Simulation summary

Ca4PrO(BO3)3 [Cm], on the r2SCAN+D4 structure by r2SCAN => optical permittivity ε$_{opt}$ 3.06